Simulation summary

| compound | symmetry | system | theory | result |
|---|---|---|---|---|
| PbHf | P4/nmm | (001)-oriented surface | DFT-PBEsol | work function Φ 4.6 eV |
| Sr2La2Sc2GeSiO12 | R3 | - | hybrid DFT (HSE06) | calculated VBM–CBM gap 6.0 eV |